When a (11-20)-oriented surface of CsLiTlBi intermetallic (R3m, No. 160) (slab thickness = 7.3 Å) is calculated with DFT-PBEsol, the E_surf is 0.3 J m⁻². When a (11-20)-oriented surface of BaCaPt2Ga2 intermetallic (P-3m1, No. 164) (slab thickness = 6.6 Å) is calculated with DFT-PBEsol, the E_surf is 1.0 J m⁻². When a (100)-oriented surface of cadmium mercury zinc sulfide (CdHg2ZnS4) (I-42m, No. 121) (slab thickness = 14.3 Å) is calculated with DFT (LDA) (remark: doubtful: it includes the strain energy of another functional's geometry), the E_surf is 0.8 J m⁻². When a (010)-oriented surface of Nb2Co3Ag intermetallic (Ama2, No. 40) (slab thickness = 8.3 Å) is calculated with hybrid DFT (HSE06) (remark: doubtful: it includes the strain energy of another functional's geometry), the E_surf is 2.0 J m⁻². When a (11-20)-oriented surface of hafnium zirconium nitride (HfZr2N) (R-3m, No. 166) (slab thickness = 6.4 Å) is calculated with hybrid DFT (HSE06) (remark: doubtful: it includes the strain energy of another functional's geometry), the E_surf is 2.0 J m⁻². When a (11-20)-oriented surface of barium silver silicide (BaAgSi) (P63/mmc, No. 194) (slab thickness = 4.4 Å) is calculated with r²SCAN+SOC, the E_surf is 0.8 J m⁻². We ran hybrid DFT (HSE06) on InGa2As2Sb(100) (Imm2, No. 44) (slab thickness = 4.2 Å) (remark: doubtful: it includes the strain energy of another functional's geometry) and found that its E_surf is 0.4 J m⁻². We ran hybrid DFT (HSE06) on a (010)-oriented surface of Ta5Mo intermetallic (Cmmm, No. 65) (slab thickness = 13.8 Å) (remark: doubtful: it includes the strain energy of another functional's geometry) and found that its E_surf is 2.8 J m⁻². When a (110)-oriented surface of cobalt zinc germanide (Co2ZnGe) (P4/mmm, No. 123) (slab thickness = 4.0 Å) is calculated with DFT-PBEsol, the E_surf is 1.7 J m⁻². We ran HSEsol on a (101)-oriented surface of YAuBi2 intermetallic (P4/nmm, No. 129) (slab thickness = 8.3 Å) (remark: doubtful: it includes the strain energy of another functional's geometry) and found that its E_surf is 0.7 J m⁻². We ran optPBE-vdW on a (100)-oriented surface of Zr2Zn3 intermetallic (Fdd2, No. 43) (slab thickness = 6.9 Å) (remark: doubtful: it includes the strain energy of another functional's geometry) and found that its E_surf is 1.6 J m⁻². We ran PET-OMat-S (machine-learned potential) on the (100) surface of BaCaZnP2 (Cmc21) (4.2 Å film) and found that its E_surf is 0.6 J m⁻². We ran MS0 on silver(II) fluoride(101) (I4/mcm, No. 140) (slab thickness = 8.6 Å) (remark: doubtful: it includes the strain energy of another functional's geometry) and found that its E_surf is 0.4 J m⁻². When Y6C2NTe3(010) (C2/m, No. 12) (slab thickness = 16.9 Å) is calculated with PET-OMAD-S (machine-learned potential), the E_surf is 1.2 J m⁻². When a (100)-oriented surface of barium copper oxide (Ba2Cu2O3) (C2/m, No. 12) (slab thickness = 6.5 Å) is calculated with DFT (r2SCAN), the E_surf is 0.6 J m⁻². When Zn5S2SeTe2(11-20) (R3m, No. 160) (slab thickness = 6.0 Å) is calculated with DFT (r2SCAN), the E_surf is 0.3 J m⁻². When thallium hexafluoroarsenate(11-20) (R-3, No. 148) (slab thickness = 11.3 Å) is calculated with DFT-PBEsol, the E_surf is 0.1 J m⁻². We ran PET-MAD-S 1.6 (machine-learned potential) on a (101)-oriented surface of zirconium zinc antimonide (Zr4ZnSb) (P4/mcc, No. 124) (slab thickness = 8.6 Å) and found that its E_surf is 1.5 J m⁻². When the (110) surface of Au5CuBi4 (I4) (6.1 Å film) is calculated with DFT (LDA) (remark: doubtful: it includes the strain energy of another functional's geometry), the E_surf is 0.8 J m⁻². We ran optB88-vdW on a (0001)-oriented surface of TaNi3 intermetallic (R-3m, No. 166) (slab thickness = 19.2 Å) (remark: doubtful: it includes the strain energy of another functional's geometry) and found that its E_surf is 2.5 J m⁻². We ran DFT-PBEsol on a (100)-oriented surface of barium copper phosphide (BaCu8P4) (P-1, No. 2) (slab thickness = 15.1 Å) and found that its E_surf is 1.1 J m⁻². When the (100) surface of Zr8Au (I4/mmm) (9.6 Å film) is calculated with DFT-PBEsol, the E_surf is 1.9 J m⁻². When a (100)-oriented surface of Ag4ZnIn2 intermetallic (C2/m, No. 12) (slab thickness = 5.8 Å) is calculated with MACE-MPA-0 (machine-learned potential), the E_surf is 0.5 J m⁻². When a (001)-oriented surface of niobium platinum germanide (NbPtGe) (Pnma, No. 62) (slab thickness = 3.7 Å) is calculated with r²SCAN+SOC (remark: doubtful: it includes the strain energy of another functional's geometry), the E_surf is 1.7 J m⁻². When the (100) surface of CaRh2Ge2 (P4/nmm) (4.2 Å film) is calculated with DFT (r2SCAN), the E_surf is 1.2 J m⁻². When a (001)-oriented surface of nickel zinc oxide (Ni4ZnO5) (Immm, No. 71) (slab thickness = 21.9 Å) is calculated with hybrid DFT (HSE06) (remark: not the ground state; doubtful: it includes the strain energy of another functional's geometry), the E_surf is 1.9 J m⁻². When Ga2BN2P(100) (Imm2, No. 44) (slab thickness = 6.4 Å) is calculated with r²SCAN+rVV10, the E_surf is 1.4 J m⁻². We ran MACE-MPA-0 (machine-learned potential) on a (100)-oriented surface of iron germanide (Fe2Ge) (I4/mmm, No. 139) (slab thickness = 7.6 Å) and found that its E_surf is 1.8 J m⁻². When a (100)-oriented surface of Cu2ZnAl2 intermetallic (Pmmn, No. 59) (slab thickness = 4.1 Å) is calculated with SevenNet-l3i5 (machine-learned potential), the E_surf is 1.1 J m⁻². When barium hexafluorosilicate(110) (Fm-3m, No. 225) (slab thickness = 9.0 Å) is calculated with r²SCAN+D4, the E_surf is 0.6 J m⁻². We ran WC on a (0001)-oriented surface of Ti3W4 intermetallic (R-3m, No. 166) (slab thickness = 19.0 Å) (remark: doubtful: it includes the strain energy of another functional's geometry) and found that its E_surf is 3.5 J m⁻². We ran BEEF-vdW on the (10-10) surface of Hf2Zr3N4 (P-3m1) (5.6 Å film) (remark: doubtful: it includes the strain energy of another functional's geometry) and found that its E_surf is 2.5 J m⁻².